DFT results

| Compound | Symmetry | System | Theory | Remark | Result |
|---|---|---|---|---|---|
| low quartz (silicon(IV) oxide) | - | carbon–hydrogen defect pair (C(O)–H(i)), q = +1, point group C1 | HSE06 at r2SCAN's lattice | - | bond length r(C–H) in the defect centre 1.094 Å |
| a-In–Ga–Zn–O with cation ratio In:Ga:Zn = 1:1:4 | - | Zn atom (bonded to 4 O; 3.96 Å from the defect) at an O vacancy (charge 0; the missing O was bonded to 4 Zn; nearest metals Zn at 1.7 Å, Zn at 1.9 Å, Zn at 1.9 Å, Zn at 3.0 Å and In at 3.4 Å) | r2SCAN meta-GGA | such values missed their lab check; a learned potential made the glass | ⁶⁷Zn C_Q 23.1 MHz; quadrupole asymmetry parameter η 0.28 |
| the gas-phase reaction [ZnHBr]2 → 2 ZnHBr | - | - | r2SCAN-D4//PBE0-D3(BJ) | not checked against measurements | 298 K dissociation enthalpy 73.4 kJ mol⁻¹ |
| the reaction MoO2Cl* → MoO2* + Cl* on Si-terminated tetragonal MoSi2(112) | - | - | RPBE//rev-vdW-DF2 | this method puts whole depositions too far uphill; the surface itself rearranges | reaction energy for separately adsorbed reactants and products -0.44 eV |
| BPSG with an atomic ratio B:P:Si = 3:2:14 (modeled as Si28B6P4O75) | - | one NO molecule, at the limiting constriction of one cell, ringed by 5 Si, 1 B, 1 P and 7 O atoms, centre 1.95 Å from the nearest atom of the unperturbed matrix, nearest contact N–O at 2.36 Å | transition-state theory on r2SCAN+rVV10 | not checked against measurements; the glass is a bond-switching model; the search can miss sites where the gas takes an electron or reacts; uncertain by an order of magnitude or more; a real film may be far more permeable | log_10 of the 25 °C dilute-gas permeability through that cell, expressed in mol s⁻¹ m⁻¹ Pa⁻¹ -24.0; log_10 of the 200 °C dilute-gas permeability through that cell, expressed in mol s⁻¹ m⁻¹ Pa⁻¹ -20.7; log_10 of the 400 °C dilute-gas permeability through that cell, expressed in mol s⁻¹ m⁻¹ Pa⁻¹ -19.0; log_10 of the 900 °C dilute-gas permeability through that cell, expressed in mol s⁻¹ m⁻¹ Pa⁻¹ -17.1 |
| gaseous Ru(CO)4(py) | - | py: pyridine | PBE0-D3(BJ) | - | shortest Ru-C distance, centre to ligand 1.872 Å; maximum Ru-C distance between the central atom and its ligands 1.934 Å; Ru-L bond length (L bound through N) 2.177 Å; central Ru atomic charge from intrinsic atomic orbitals 0.53 e; atoms-in-molecules (AIM) charge of the central Ru atom 0.76 e |
| wurtzite GaN with Ca on 25% of the cation sites and Ge on 25% of the cation sites | - | stress-free, one quasi-random Ga24Ca12Ge12N48 cell, single domain | HSE06 hybrid DFT | not checked against measurements | e33 1.05 C/m²; e31 -0.39 C/m²; e15 -0.18 C/m²; effective piezoelectric stress coefficient e31,f of a clamped film -0.82 C/m² |
| gaseous TaCl4(acac)⁻ | - | doublet, anion of: (acetylacetonato)tetrachlorotantalum | ωB97X-D3(BJ) | - | net Hirshfeld charge on the Ta atom 0.58 e; least positive Hirshfeld partial charge among the chlorine atoms -0.30 e; Hirshfeld charge of the most positive chlorine atom -0.29 e; Hirshfeld charge on the acac ligand -0.39 e; Hirshfeld spin on Ta 0.28; lowest Hirshfeld atomic spin density among the Cl atoms 0.01 |
| the gas-phase dissociation GaMe2(hfac)⁺ → GaMe2⁺ + hfac | - | hfac: hexafluoroacetylacetonato | ωB97M-V//ωB97X-D3(BJ) | not checked against measurements | 0 K dissociation energy 1.74 eV |
| loss of one Cl atom from adsorbed SiClN(CH3)2 to the surface, forming SiN(CH3)2* and Cl*, on Si-terminated TaSi2(10-12) | - | - | optB88-vdW//rev-vdW-DF2 | the same calculation in rev-vdW-DF2 missed its lab check | barrier height from the adsorbed reactant to the transition state 0.68 eV |
| amorphous indium-gallium oxide (2:1 In:Ga) | - | O atom (bonded to 3 In and 1 Ga at 1.83 to 2.60 Å) (the lower in coupling of 2 such), no defects, quench #2 | LAK on r2SCAN geometries | such values missed their lab check; a learned potential made the glass | ¹⁷O quadrupole coupling constant (C_Q) -3.72 MHz |
| the gas-phase dissociative ionization e⁻ + Mo(O)EtCl → Mo(O)Et⁺ (rearranged) + Cl + 2 e⁻ | - | - | CCSD(T)//ωB97X-D3(BJ) | not checked against measurements; some of this molecule's thresholds have a large triples correction; a ground state's spin is unsure | 0 K thermochemical limit for the reaction 11.86 eV |
| a free-standing (112) film of 8 cation layers cut from tetragonal (P42/nmc) ZrO2 | - | indexed on a 3.6 × 3.6 × 5.2 Å cell, 2×1 cell, bare | one-shot HSE06 on r2SCAN+rVV10 orbitals and geometries | not checked against measurements; it may have no barrier to the lower form; only metastable | E_surf (mean of both faces) 1.54 J/m^2; energy measured from that of the bulk P21/c monoclinic structure 539.8 meV per cation |
| diamond cubic Si | Fd-3m | interstitial Fe, net spin 3 μB at charge +1 and 2 μB at charge 0 | HSE06 hybrid DFT | this level is far from its measurements | mass-weighted atomic displacement between the relaxed +1 and 0 charge states 1.09 amu^½ Å; largest shift in atomic position between the relaxed +1 and 0 charge states 0.10 Å |
| gas-phase reaction NiCl2(tmeda) → NiCl(tmeda) + Cl | - | tmeda: tetramethylethylenediamine | a collision-limit estimate on ωB97M(2)//PBE0-D3(BJ) | not checked against measurements; far from the other functionals | log10 of an upper bound on the high-pressure rate constant in s⁻¹ at 200 °C -17.4; log10 of an upper bound on the high-pressure rate constant in s⁻¹ at 300 °C -11.4; log10 of an upper bound on the high-pressure rate constant in s⁻¹ at 400 °C -7.2 |
| sinoite (disilicon dinitride oxide) | - | vacancy–hydrogen defect pair (V(N)–H(i)), charge -1, spin 1/2, about C1 symmetry, nucleus: Si with 1 O at 1.65 Å, 2 N at 1.75 to 1.77 Å and 1 Si at 2.52 Å, 3.11 Å from the atom with the most spin | r2SCAN on HSE06 geometries | this charge is never the stable one; the isotropic part lacks core polarization | ²⁹Si a_iso -386 MHz; ²⁹Si anisotropic hyperfine parameter b (with A∥ = a + 2b) -18.7 MHz |